Computed values

Task: estimate the PBEsol ΔSCF on r2SCAN+rVV10 geometries result for a C atom (bonded to 2 H, C and Al; C-C 1.54 Å, C-Al 2.01 Å) of intact adsorbed AlEt3 on hydroxylated monoclinic HfO2(-111) surface (2.3 terminal OH/nm², 2.3 bridging OH/nm²) (coverage 0.76 per nm²) (remark: its lab check passed, but had no case like this; a bond of the surface opens).
Answer: carbon 1s ionisation energy referred to the adsorbate-free surface's vacuum level after calibration against a single measured line 288.23 eV

Q: What does r²SCAN give for an O atom (bonded to 2 Ga and 1 Zn; 2.72 Å from the defect) at an O vacancy holding one H (charge +1; as H on metal; the missing O was bonded to 2 In and 2 Zn; nearest metals Zn at 1.8 Å, Zn at 2.0 Å, In at 2.3 Å, In at 2.6 Å and Ga at 3.4 Å) in amorphous In-Ga-Zn oxide (In:Ga:Zn = 2:1:1) (remark: not checked against measurements; a learned potential made the glass; without the cell's charged background, about 0.2 eV higher per unit of positive charge; with the core hole its sign may differ)?
A: The initial-state ΔBE(O 1s) vs. the O mean in the defect-free film is 0.13 eV and the initial-state O 1s core-level binding energy shift relative to the same atom in the defect-free structure is 0.06 eV.

Q: What does r2SCAN+rVV10 give for a free-standing (112) slab of tetragonal (P42/nmc) ZrO2 with 8 cation layers (indexed on a 3.6 × 3.6 × 5.2 Å cell, with 3 NH3 taken up on each face per 37 Å² cell) (remark: the same calculation in HSE06 missed its lab check; it may have no barrier to the lower form; some molecules are loosely bound and turn easily; sensitive to the arrangement of H; only metastable; the k-mesh can miss a band edge)?
A: The average bulk-referenced IP of the two surfaces is 5.51 eV.

Q: What does r²SCAN give for an O atom (bonded to 2 Ga and 1 Zn; 2.53 Å from the defect) at an O vacancy holding one H (charge -1; as H on metal; the missing O was bonded to 2 Ga and 2 Zn; nearest metals Ga at 1.5 Å, Ga at 1.6 Å, Zn at 1.9 Å, Zn at 2.4 Å and Zn at 2.9 Å) in amorphous Ga-Zn mixed oxide with a molar Ga-to-Zn ratio of 1:1 (remark: such values missed their lab check; a learned potential made the glass; metals trap two of the electrons, and in HSE06 such forms are almost never as stable as charge +1)?
A: The electric quadrupole coupling constant C_Q of the O-17 nucleus is 5.60 MHz and the EFG asymmetry parameter η is 0.60.

Task: estimate the collision-limit rate theory on PBE0-D3(BJ)//ωB97X-D3(BJ) result for the gas-phase ligand-exchange reaction ScBr3 + AlI3 → ScBr2I + AlBrI2 (remark: not checked against measurements; no saddle was found, and the real rate may be far lower; the pair may be trapped as a complex).
Answer: log10 of an upper limit on the rate constant (cm³ molecule⁻¹ s⁻¹) at 100 °C in the high-pressure limit -9.9, log10 of an upper limit on the rate constant (cm³ molecule⁻¹ s⁻¹) at 200 °C in the high-pressure limit -9.8, log10 of an upper limit on the rate constant (cm³ molecule⁻¹ s⁻¹) at 300 °C in the high-pressure limit -9.8 and log10 of an upper limit on the rate constant (cm³ molecule⁻¹ s⁻¹) at 400 °C in the high-pressure limit -9.7

Task: estimate the r2SCAN+rVV10//rev-vdW-DF2 result for AlCl3 adsorbed on Al-terminated RuAl(100) precovered with 3.1 (Cp) per nm² (1.61 nm² cell) (remark: the same calculation in rev-vdW-DF2 missed its lab check on clean surfaces; an adsorbed state may be short-lived).
Answer: binding energy to the surface (negative if bound) -1.40 eV

Q: What does RPBE give for an ordered alloy with Ga substituting for 1 of 4 Al atoms in AlN in P6_3mc (wurtzite structure, neutral Al3GaN4 cell of symmetry P3m1, Ga fills whole (0001) planes, in shear on (10-10) along [-12-10], other stresses relaxed) (remark: not checked against measurements; earlier instabilities weren't tested)?
A: The τ_ideal (true shear stress, first peak) is 18.4 GPa, the engineering shear strain γ_m corresponding to the stress maximum is 24.5 % and the ideal shear strength change (τ_alloy − τ_host)/τ_host is 2.3 %.

Q: What does B3LYP-D4/C-PCM with no outer waters give for [SbCl2(OH)2]⁻(aq) (seesaw, singlet)?
A: The minimum Sb–Cl bond length is 2.589 angstrom, the Sb–Cl bond length (max) is 2.702 angstrom and the bond distance between antimony and the hydroxyl oxygen is 2.032 angstrom.

Q: What does r2SCAN+rVV10 give for a free-standing (001) film of 6 cation layers cut from monoclinic (P21/c) HfO2 (2×1 cell, bare, doped with 1 Al for Hf and 1 interstitial H per 53 Å² cell, dopants in the outermost cation layer) (remark: not checked against measurements)?
A: The E_sol (from α-Al2O3 and H2O, releasing m-HfO2) is -1.438 eV per Al and the change in the vacuum level difference across the slab relative to the undoped slab (surface closer to the dopants minus surface farther away) is -0.07 eV.

Q: What does HSE06-D3(BJ)//r2SCAN+rVV10 give for an inhibitor layer of 3-hexyne (bound by hexyne + H* → C6H11*) on Co native oxide surface model: wurtzite CoO(0001), 5.7 OH/nm², all bridging (1.40 nm² cell) (remark: r2SCAN+rVV10 missed its lab check on layers' densities and losses; this layer may not form)?
A: The saturation coverage, until sites run out or further molecules gain over 0.5 eV less than the first is 2.8 molecules per nm².

Q: What does PBEsol give for substitutional Ta on the Al site at the 1/2⟨110⟩ 60° dislocation in cubic Al in Fm-3m (Burgers vector 1/2⟨110⟩, line along ⟨110⟩, glide plane (111), one defect per 8.5 Å of line)?
A: The nearest-neighbor distance of Ta at the dislocation core is 2.71 angstrom, the Löwdin charge on Ta at the dislocation core is 0.02 e, the core-centre distance of the minimum-energy site is 1.0 angstrom and the percentage excess in Voronoi volume at its preferred site in the pristine core is -1.8 %.

Q: What does r2SCAN+rVV10 give for MoOCl4 adsorbed on a full inhibitor layer of butylphosphonic acid (bound by BuPO3H2 → PC4H10O3* + ½ H2; 5.6 per nm²), less one molecule per cell, on clean (100)-oriented TiN surface (1.78 nm² cell) (remark: not checked against measurements; the adsorbed precursor is ionized, so this holds only at about one per cell)?
A: The molecular adsorption energy (negative if bound) is -1.96 eV.